DFT results

At the RPBE level, HfCoNiSi2 in I-4m2 (+1.2% biaxial strain in the (110) plane) shows a total magnetic moment per atom of 0.14 μB/atom. At the DFT (PBEsol) level, Ba2MnFeO6 in P4/mmm, no. 123 (-2.4% uniaxial deformation along [100], cell otherwise fixed) shows a total magnetic moment per atom of 0.67 μB/atom. According to DFT-LDA, CuAlCr4S8 in F-43m, no. 216 (+1% equibiaxial strain in (111)) has a total magnetic moment per atom of 0.85 μB/atom. According to PBE+U, Sr2MnBiO6 in Fm-3m, no. 225 has a total magnetic moment per atom of 0.00 μB/atom. At the DFT-LDA level, VReS3Se in P3m1 shows a total magnetic moment per atom of 0.01 μB/atom. At the DFT (PBEsol) level, VMnNi6 in Pmm2, no. 25 (under +1.5% shear between [010] and [100]) shows a total magnetic moment per atom of 0.45 μB/atom. At the DFT (PBEsol) level, CuO2 in Fd-3m shows a total magnetic moment per atom of 0.33 μB/atom. At the PBE+U level, RbVRe2O8 in P-3m1, no. 164 shows a total magnetic moment per atom of 0.17 μB/atom. At the DFT-LDA level, NiAs-type FeTe shows a total magnetic moment per atom of 0.69 μB/atom. At the r2SCAN meta-GGA level, Ba2HfRuO6 in P4/mmm, no. 123 (+1.6% equibiaxial strain in (001)) (remark: not the ground state) shows a total magnetic moment per atom of 0.22 μB/atom. At the DFT (PBE) level, W3Mn in R-3m, no. 166 (fixed W3Re cell) shows a total magnetic moment per atom of 0.37 μB/atom. According to r2SCAN meta-GGA, La2FeScO6 in P4/mmm, no. 123 has a total magnetic moment per atom of 0.41 μB/atom. At the DFT (PBE) level, Mn2SbCl in P-6m2, no. 187 shows a total magnetic moment per atom of 0.00 μB/atom. According to PW91, MnAs2FeO6 in R3, no. 146 (fixed MnSb2FeO6 cell) has a total magnetic moment per atom of 0.10 μB/atom. According to LAK, CoAl in R-3m (+1.5% uniaxial strain along [11-20]) has a total magnetic moment per atom of 0.75 μB/atom. At the DFT (PBEsol) level, Sr2RuSnO6 in I4/m, no. 87 shows a total magnetic moment per atom of 0.20 μB/atom.